| Crystal | Case | Functional | Remark | Result |
|---|---|---|---|---|
| zinc-blende-type Al0.83Sc0.17N alloyed with Lu at a cation fraction of 8.33% | zero stress, one Al36Sc8Lu4N48 special quasirandom structure (SQS) | r²SCAN+rVV10 | not checked against measurements | energy relative to the wurtzite phase 91.4 meV per formula unit |
| N_O in amorphous In-Ga-Zn-O (In:Ga:Zn = 5:1:6) | - | HSE06 (relaxed in HSE06) | a learned potential made the glass; not checked against measurements, and a related check on crystals missed | σ(ΔE_rxn) over sites for filling V_O from ½N2 (q = 0 → -1, EF = EC) 0.35 eV; σ(ΔE_rxn) over sites for filling V_O from ½N2 (q = +2 → -1, EF = EC) 0.59 eV |
| reaction HBr* → Br* + H* on Si-terminated C54-TiSi2(111) precovered with 18.4 Si per nm² | simulation cell of 1.36 nm² in the surface plane | harmonic transition-state theory on RPBE//rev-vdW-DF2 | the surface itself rearranges; the layer rearranges into a lower form than its reference; an adsorbed state may be short-lived; the layer is metastable; a lower path, on which other bonds change too, may exist | base-10 logarithm of the forward reaction rate constant in s⁻¹ at 200 °C 8.6; base-10 logarithm of the forward reaction rate constant in s⁻¹ at 300 °C 9.2; base-10 logarithm of the forward reaction rate constant in s⁻¹ at 400 °C 9.6; log10 of the reverse rate coefficient in s⁻¹ per surface site at 300 °C, for unit coverages of the reacting species -5.9 |
| one excess Al atom in hydrogenated a-SiCN at 21 at.% H | q = 0, cell-to-cell mean | PBEsol on r²SCAN geometries | not checked against measurements; the glass is a bond-switching model; the guest binds to a flaw of the glass in some cells; charge or spin leaves the guest in some cells; a lower path may be missing | overall barrier to travel 10 Å from the most stable position 4.97 eV |
| a free-standing (010) film of 5 cation layers cut from polar orthorhombic (Pmn21) HfO2 | indexed on a 3.4 × 5.1 × 3.8 Å cell, bare | HSE06 on r²SCAN+rVV10 geometries | not checked against measurements; the k-mesh can miss a band edge | electron affinity from the bulk band edge for the surface with the higher vacuum level 3.26 eV; Eea relative to the bulk conduction-band edge (face with the lower vacuum energy) 2.55 eV |
| rock-salt AlN co-doped with 12.5 at.% Mg and 12.5 at.% Sn (cation basis) | zero stress, one Al36Mg6Sn6N48 special quasirandom structure (SQS) | r²SCAN+rVV10 | not checked against measurements | cell parameter a 4.151 Å |
| reaction Ru(acac)2(CO)2* + O* → Ru(acac)2(CO)* + CO2* on Ru(10-15) | acac: acetylacetonate | harmonic transition-state theory on RPBE//rev-vdW-DF2 | only an estimate, as no saddle converged | log₁₀(k1/s⁻¹), forward step, per site with θ = 1 for each adsorbed reactant, T = 200 °C -3.2; log₁₀(k1/s⁻¹), forward step, per site with θ = 1 for each adsorbed reactant, T = 300 °C -0.1; log₁₀(k1/s⁻¹), forward step, per site with θ = 1 for each adsorbed reactant, T = 400 °C 2.1; log10 of the reverse rate coefficient in s⁻¹ per surface site at 300 °C, for unit coverages of the reacting species -12.6 |
| F on O's site in amorphous InGaZnO4 (cooled at 270 K/ps) | Fermi level at the conduction band minimum, against ½F2 and ½O2 | DD-PBE0 | a learned potential made the glass; not checked against measurements; some of its traps are shallow in r2SCAN, and may ionise in a larger cell | standard deviation of the defect formation energy across sites (q = -1) 0.45 eV |
| clean AlN(10-10) | C atom (bonded to H and 2 C) of intact adsorbed acetylacetone (enol), coverage 1.08 × 10¹⁴ cm⁻² | r²SCAN ΔSCF on r²SCAN+rVV10 geometries | not checked against measurements; at best metastable, as a reacted form is lower | C 1s core-electron binding energy shift (ΔCEBE) from the C whose bonded neighbours are H and 2 C in gas-phase H(acac) -1.26 eV; initial-state part of the C 1s shift (relative to C bonded to H and 2 C in gaseous Hacac) 0.13 eV; final-state (screening) part of the C 1s shift (relative to C bonded to H and 2 C in gaseous Hacac) -1.39 eV |
| a-SiO2 with an OH site density of 4.1 sites/nm² | reaction O-H* + Ru(acac)2(CO)2 → O-Ru(acac)(CO)2* + Hacac (Ru(acac)2(CO)2 = bis(acetylacetonato)dicarbonylruthenium) at a full inhibitor layer of bis(dimethylamino)dimethylsilane (bound by SiMe2(NMe2)2 + H* → SiC4H12N* + C2H7N; 2.1 per nm²), less one molecule per cell,, 1.45 nm² slab cell, gas phase at 10 Pa | transition-state theory on HSE06-D3(BJ)//r²SCAN+rVV10 | not checked against measurements; one patch of a glass that a learned potential made; the reference layer relaxed to a lower form; the slab has a lower form; with estimated vibrations | log10 of the net rate per site in s⁻¹ at 150 °C, ignoring competing reactions -10.6; log10 of the net rate per site in s⁻¹ at 250 °C, ignoring competing reactions -9.2; log10 of the net rate per site in s⁻¹ at 350 °C, ignoring competing reactions -8.2 |
| gaseous SiOI2⁺ | doublet, cation of: diiodooxosilicon | ωB97X-D3(BJ) | - | harmonic vibrational frequency of mode 1 of 6 (ascending order) 89 cm-1; harmonic vibrational frequency of mode 2 of 6 (ascending order) 109 cm-1; harmonic vibrational frequency of mode 3 of 6 (ascending order) 204 cm-1; harmonic vibrational frequency of mode 4 of 6 (ascending order) 288 cm-1; harmonic vibrational frequency of mode 5 of 6 (ascending order) 564 cm-1; harmonic vibrational frequency of mode 6 of 6 (ascending order) 945 cm-1 |
| Al-O bond breaking by Cl⁻(aq) in Al2O3 modeled as an Al(OH)2(H2O)-OAl(OH)2(H2O) cluster | plus 3 explicit H2O, etchant conc. 1 M, route beginning with attachment of the incoming group to the metal | ωB97M-V/SMD//B3LYP-D4 | this method missed its lab check; includes the metal's uptake of water; the metal may hold too few waters; forms with a further bridge, which can be much lower, were left out | electronic energy of the pre-reaction complex with respect to the separated reactants -79.6 kJ mol⁻¹; TS1 electronic energy relative to the free reactants (Al-Cl bond forms) -63.7 kJ mol⁻¹; electronic energy ΔE of the intact-bond intermediate with a new non-aqua ligand on the metal, measured from the isolated reactants -69.7 kJ mol⁻¹; electronic energy of TS2 (Al-O bond cleavage) relative to the separated reactants -39.0 kJ mol⁻¹; electronic energy of the product complex relative to the isolated reactants -54.4 kJ mol⁻¹ |